Crystal, Symmetry, Case, Functional, Remark, Result
amorphous In-Zn oxide (In:Zn = 1:1), -, "O atom (bonded to 3 In and 1 Zn; to 2 In and 1 Zn without the defect; 3.20 Å from the defect) at interstitial H (charge +1; as a hydroxyl; nearest metals In at 2.5 Å, In at 2.7 Å, In at 2.7 Å, Zn at 2.8 Å and Zn at 2.9 Å)", DFT-r2SCAN, such values missed their lab check; a learned potential made the glass; includes a lasting rearrangement of the glass, quadrupole coupling C_Q of ¹⁷O 1.16 MHz; field-gradient asymmetry η 0.14
β-Si₃N₄, -, "Au substitutional on Si, charge +1, spin 1, about C1 symmetry, nucleus: N with 2 Si at 1.76 to 1.77 Å and 1 Au at 1.94 Å, with the most spin", r2SCAN on HSE06 geometries, -, net spin on the atom (in its Voronoi cell) 0.480 electrons
Be_Sn in free-standing monolayer 1T-SnS₂, -, -, dielectric-dependent range-separated hybrid r2SCAN, -, most stable charge with Fermi level in mid gap 0.00 e; highest stable charge 2 e; lowest stable charge -2 e
Mo(110) at a terrace loading of 0.9 Cl/nm², -, "etch step *Mo + *Cl → MoCl(g) (the Mo is an adatom, and takes Cl from the terrace), periodic surface cell, 1.12 nm² in area", rev-vdW-DF2//r2SCAN+rVV10, not checked against measurements; a higher saddle may lie on the way, activation barrier 0.58 eV; reverse barrier (from the adsorbed products) 0.06 eV
the gas-phase dissociation CCl2I2⁺ (rearranged) → CCl2I + I⁺, -, -, ωB97M-V//ωB97X-D3(BJ), not checked against measurements, dissociation energy at 0 K 2.64 eV
trilayer WS₂–MoS₂–WS₂ stacked AbA–BcB–CbC from the bottom up, -, "site letters run upward, cations lowercase and anions uppercase, layers constrained to equal in-plane lattice constants", r2SCAN+rVV10, not checked against measurements, share of the conduction band minimum on layer 2 from the bottom 100 %; share of the conduction band minimum on layer 3 from the bottom 0.00 %
freestanding (1̄11)-oriented monoclinic HfO₂ (P21/c) thin film with a thickness of 5 cation layers, -, each surface carrying 4 added HF per 44 Å², one-shot HSE06 on r2SCAN+rVV10 orbitals and geometries, not checked against measurements; sensitive to the arrangement of H; the k-mesh can miss a band edge, ionisation energy (mean of both faces) 7.46 eV; electron affinity (mean of both faces) 1.56 eV; calculated band gap (counting any surface states) 5.91 eV
"(0001) surface of wurtzite CoO bearing 5.7 bridging OH groups per square nanometre, representing cobalt native oxide", -, "reaction Ru(EtCp)2 → C14H17Ru* + H* (by C-H scission, and then H2O leaves to the gas; Ru(EtCp)2 = bis(ethylcyclopentadienyl)ruthenium) at a full inhibitor layer of acetic acid (bound by AcOH + OH* → C2H3O2* + H2O; 5.7 per nm²), less one molecule per cell,, 1.40 nm² surface unit cell, gas-phase pressure of 10 Pa", transition-state theory on r2SCAN+rVV10, not checked against measurements; with estimated vibrations, Arrhenius activation energy of the reaction from the adsorbed state (250 °C) 1.52 eV; log10 of the prefactor of the reaction from the adsorbed state in s⁻¹ (250 °C) 12.7; log10 of the rate constant of the reaction from the adsorbed state in s⁻¹ (250 °C) -1.9; log10 of the reverse rate constant in s⁻¹ (250 °C) 11.8; Arrhenius activation energy of desorption of the gaseous product (250 °C) 1.22 eV; log10 of the prefactor of desorption of the gaseous product in s⁻¹ (250 °C) 17.1
"dried amorphous SiO2, with strained, exposed Si and 1.4 free OH per nm²", -, "surface Si atom (bonded to 4 O, and to N of the adsorbate; 1.5 Å below the adsorbate-free surface's top heavy atom) beside intact adsorbed NH3, coverage 0.69 per nm²", r2SCAN+rVV10, "one small patch, and a learned potential made the glass; the surface is metastable, as it has a lower form", shortest bond length Si-O 1.69 Å; longest bond length Si-O 1.75 Å; bond length Si-N (to the adsorbate) 1.90 Å
Si–Ge scission by 2 HF(aq) in the Si(GeH₃)(OH)₂-GeH₃ cluster representing SiGe, -, "extra explicit H2O: 3, etchant: 1 mol/L, preassociated, mechanism: associative", r2SCAN-D4/SMD//B3LYP-D4, this method missed its lab check, Gibbs energy of the product complex relative to the separated reactants (25 °C) -90.8 kJ/mol
free pair of neutral cobalt and barium atoms, -, "lowest electronic state obtained, classical binary collision, repulsive part of the potential only, energy in the centre-of-mass frame", scalar-relativistic r2SCAN, not checked against measurements, momentum-transfer cross section (at 100 eV) 4.10 Å²; momentum-transfer cross section (at 300 eV) 2.70 Å²; momentum-transfer cross section (at 1000 eV) 1.54 Å²; momentum-transfer cross section (at 3000 eV) 0.816 Å²
amorphous MoO₃ with 4.1 OH/nm² (model of the native oxide on Mo), -, "reaction Hacac → acac* + H* (by O-H scission; Hacac = acetylacetone (enol)), 1.46 nm² surface unit cell, gas-phase pressure of 10 Pa", transition-state theory on HSE06-D3(BJ)//r2SCAN+rVV10, "r2SCAN+rVV10 missed its lab check on sticking probabilities; a structure isn't fully relaxed; one patch of a glass that a learned potential made; the product can fall back, so it assumes a further step that takes 1 s; the product is barely a minimum; with estimated vibrations", "log10 of the net rate per site in s⁻¹, ignoring competing reactions (150 °C) -8.4; log10 of the net rate per site in s⁻¹, ignoring competing reactions (250 °C) -9.6; log10 of the net rate per site in s⁻¹, ignoring competing reactions (350 °C) -10.3; log10 of the net rate per site in s⁻¹, ignoring competing reactions (450 °C) -10.9"
clean 2×1-reconstructed Si(001) surface, -, "band of the scissor of GeH2 bonded to Ge and Si (mixed with the scissor of GeH2 bonded to Ge; one mode per cell) at the reacting site after the step Ge2H6(g) → Ge2H5* + H* (at neighbouring atoms of two dimers in one row (bare Si and bare Si)), computational cell 2.4 nm² in area", r2SCAN+rVV10, "not checked against measurements; this method's intensities are noisy on Si and Ge, and weak ones by twofold or more; the product may have lower forms", "infrared intensity (per cell, field normal to the surface) 36 km/mol"
the gas-phase reaction MoO2Br2 + Si(OCH3)(OSiH3)3 → MoO2(OSi(OSiH3)3)Br + CH3Br, -, second reactant: a molecular model of a methoxy group; surface modeled: silica, r2SCAN-D4//ωB97X-D3(BJ), not checked against measurements, "activation enthalpy at 298 K (from separated reactants, singlet path) 173.8 kJ/mol"
"GaCl₃ on θ = 0.25 ML O (fcc hollows, 2×2) on Ir(111)", -, "molecular adsorption, coverage 0.98 nm⁻²", r2SCAN+rVV10, "not checked against measurements; counts from the monomer, though the vapour can be largely dimers; at best metastable, as a reacted form is lower in r2SCAN+rVV10", adsorption energy (negative if bound) -1.91 eV
a-InGaZnO (In:Ga:Zn = 5:1:6), -, "Zn atom (bonded to 4 O; 2.37 Å from the defect) at an O vacancy (charge 0; the missing O was bonded to 1 In and 3 Zn; nearest metals In at 1.5 Å, Zn at 1.5 Å, Zn at 2.4 Å, Zn at 2.9 Å and In at 3.5 Å)", HSE06 on r2SCAN geometries, such values missed their lab check; a learned potential made the glass; it may ionize in a larger cell, quadrupole coupling C_Q of ⁶⁷Zn 29.1 MHz
MgO, -, As substitutional on Mg, G0W0 from r2SCAN + r2SCAN relaxation energies, an unsure finite-size correction; the host's gap may be too narrow; not converged with the cell's size; not checked against measurements, transition level above valence band (+3/+1) 3.17 eV; transition level above valence band (-2/-3) 6.95 eV
amorphous In-Ga-Zn oxide (In:Ga:Zn = 1:3:2), -, "O atom (bonded to 2 Ga and 2 Zn at 1.95 to 2.05 Å), defect-free, quenched sample 1", r2SCAN with semicore states, such values missed their lab check; a learned potential made the glass, quadrupole coupling C_Q of ¹⁷O -2.16 MHz
Si vacancy near the interface of SiO2 on 4H-SiC(11-20), -, "on the 4H-SiC side, 2.2 Å from interface 2, site with 4 C nearest neighbors", DFT-r2SCAN, one site in one model; shallow levels aren't counted; the defect moves or rebonds away from this site; includes a wider rearrangement of the stack, stable charge with the Fermi level at the VBM of 4H-SiC 2 e; stable charge with the Fermi level at the CBM of 4H-SiC -1 e
ordered Ge₀.₂₅Si₀.₇₅, P4̄m2, "Pd substitutional on Ge, atomically ordered alloy, each species in equilibrium with its pure elemental phase", DFT-HSE06, a hybrid suits this metal reservoir poorly; not checked against measurements, formation energy with Fermi level in mid gap 0.93 eV; most stable charge with Fermi level in mid gap 0.00 e; formation energy with Fermi level at valence band top (charge +1) 0.80 eV; formation energy with Fermi level at valence band top (charge 0) 0.93 eV; formation energy with Fermi level at valence band top (charge -1) 1.77 eV
NbAl₃, I4/mmm, "interstitial Nb, with one Al atom displaced from its lattice site, D0_22 structure", DFT-r2SCAN, -, relaxation volume (256-site supercell) 27.7 Å³; distance from the defect atom to the nearest Al atom 2.48 Å
an O vacancy in amorphous InGaZnO4 of low density (4.75 g/cm³), -, "168-atom sample no. 3, Fermi level at the conduction band minimum, against ½O2", DFT-HSE06, a learned potential made the glass; not checked against measurements, formation energy at the most stable site (charge +2) 2.66 eV; formation energy at the most stable site (charge 0) 2.32 eV
"SiClCH₂CHCH₂ adsorption on Si-terminated MnP-type RhSi(011), axes ordered b < a < c", -, -, optB88-vdW//rev-vdW-DF2, the same calculation in rev-vdW-DF2 missed its lab check, "formation energy (against CH4(g), SiH4(g), HCl(g) and H2(g)) 0.38 eV"
"w-Al₀.₆₇Sc₀.₃₃N(0001) capacitor (Al(111) electrodes, shorted, V = 0)", -, "8 cation planes thick, ordered alloy with zigzag chains of the rarer cation, fcc Al strained to fit the film, abrupt single-domain model, with 1/3 N removed and 1/3 O added for each outermost cation at its top interface, polarized away from the top interface", RPBE on r2SCAN+rVV10 geometries, not checked against measurements; an electrode reconstructed in the reference capacitor; includes any change in the interface's reconstruction, "energy change from the stoichiometric interface (relative to N2 and O2 at 0 K, uncorrected) -3.12 eV per N replaced"
rock salt GaN with Mg on 8.33% of the cation sites and O on 8.33% of the anion sites, -, "stress-free, one quasi-random Ga44Mg4N44O4 cell", DFT (LDA), not checked against measurements, lattice constant a 4.188 Å
bare W(110), -, "reaction H2 → H* + H* (dissociative adsorption), 1.13 nm² cell", r2SCAN+rVV10, -, zero-point correction to the activation barrier (from the adsorbed state) -0.11 eV; zero-point correction to the transition-state energy (relative to the separated reactants) -0.03 eV; zero-point correction to the adsorption energy before reaction 0.08 eV; zero-point correction to the reaction energy (from the separated reactants to the product) 0.08 eV
HfZrO4, Pc, "Ge migration by the interstitial mechanism, an ordered alloy, path: the lowest for long-range travel along one line, charge +4", DFT-HSE06, a rival form or path lies close; not checked against measurements, migration volume (positive if pressure raises the barrier) -2.9 Å³; slope of the migration barrier with tensile biaxial strain in the (001) plane 116 meV/%; slope of the migration barrier with tensile strain under uniaxial stress along [100] 64 meV/%
amorphous W₃₉Si₂₃N₃₈ with one W atom replaced by Rh, -, "mean across local environments, one per site", DFT-r2SCAN, a learned potential made the glass, Bader charge of Rh -0.34 e; Bader volume of Rh 17.1 Å³; magnetic moment of Rh 0.0 μB; distance from Rh to its nearest atom 2.09 Å
surface reaction N₂H₄* → NH₂NH* + H* over Ru(0001) in the presence of 1.9 adsorbed acac groups per nm², -, "1.59 nm² cell, acac: acetylacetonate", r2SCAN+rVV10//rev-vdW-DF2, "the same calculation in rev-vdW-DF2 missed its lab check on clean surfaces' barriers; the barrier may be far too high, as the path may not begin at the reactant's lowest pose", activation barrier from the adsorbed reactant 1.58 eV; reverse activation barrier from the separately adsorbed products 1.50 eV
organosilicate glass (SiCOH) with one methyl group to each Si (modelled as Si22C22O33H66), -, "reaction Si-O + H2 → Si-H + H-O of one molecule with one Si-O bond, lowest found in a search over such bonds", r2SCAN on r2SCAN+rVV10 geometries, "barely checked against measurements; the glass is a bond-switching model; probably about 0.2 eV too low, to judge by coupled cluster on molecules", transition-state energy (relative to the free gas and the empty glass) 2.53 eV
"ZrO₂:(Al,Nb) in the polar Pca2₁ phase, on 12.5% and 12.5% of cation sites respectively", -, "fully relaxed, one Zr₂₄Al₄Nb₄O₆₄ special quasirandom structure (SQS), single-domain, x_1 along the long axis and x_3 along P, with P referenced to fluorite", r2SCAN+rVV10, not checked against measurements, elastic constant C44 70 GPa; elastic constant C55 47 GPa; elastic constant C66 85 GPa
chlorine adatom on the clean RuAl (110) surface, -, θ = 1.00 nm⁻², r2SCAN+rVV10, -, net Bader charge on the adsorbate -0.66 e; work function change on adsorption 0.07 eV; magnitude of the adsorbate's Hirshfeld spin moment 0.00 μB